Computed values

DFT-PBEsol run on 4H-SiC, point defect Te_{C}, 4H structure, k site of the C sublattice, defect charge +2 (remark: from a small supercell, whose images affect the defect strongly) finished: minimum principal value of the onsite force-constant tensor Φ_ii of the tellurium atom = 23.5 eV/Å², Te self-force constant in the principal direction of intermediate stiffness = 23.5 eV/Å², largest eigenvalue of the on-site force-constant matrix of Te = 24.0 eV/Å²
DFT-HSE06 run on Si, point defect Te_{Si}, net charge +2 e finished: diagonal element of the isotropic on-site force-constant matrix of Te = 10.3 eV/Å²